At the r2SCAN level, monoclinic ordered Rb0.5K0.5O (space group No. 12) (superlattice with 2/2 periodicity) shows an average distance from K to its 6 nearest neighbors of 2.715 Å and an average distance from Rb to its 6 nearest neighbors of 2.822 Å.